Simulation summary

## Al$_6$As$_5$Sb (Pmm2), Zn on the Al site (site 1 of 4), sublattice concentration 1/12
vdW-DF3-opt1 results
remark: doubtful: it includes the strain energy of another functional's geometry
substitutional energy: 1.04 eV

## D022 vanadium trialuminide, Be on the Al site (site 2 of 2), sublattice concentration 1/27
DFT-PBEsol results
substitutional energy: 0.52 eV

## Si11C (P-4m2), P substituting for Si (site 4 of 6), 1 in 44
SevenNet-l3i5 (machine-learned potential) results
substitutional energy: 0.22 eV

## Ti$_3$Cu$_2$Al (P4/mmm), Ag on the Cu site, sublattice concentration 1/8
MACE-MPA-0 (machine-learned potential) results
substitutional energy: 0.48 eV

## fluorite-type PtAl2 (Fm-3m), Sb substituting for Pt, 1 in 16
r2SCAN+SOC results
substitutional energy: 2.41 eV

## TaCrGa (C2/m), Mn on the Cr site, sublattice concentration 1/12
r2SCAN+rVV10 results
substitutional energy: -0.07 eV

## Y$_2$Pt (Pnma), Pd on the Pt site, sublattice concentration 1/8
DFT (r2SCAN) results
substitutional energy: 1.11 eV

## MgTe (R-3m), As substituting for Te, 1 in 14
MS-B86bl results
remark: doubtful: it includes the strain energy of another functional's geometry
substitutional energy: 1.87 eV